Ga2SnSiS6 (space group P1) by r2SCAN+rVV10 -> shear modulus 17 GPa, Young's modulus 43 GPa
TbSc4S5 (space group R-3m) by r2SCAN -> shear modulus 56 GPa, Young's modulus 144 GPa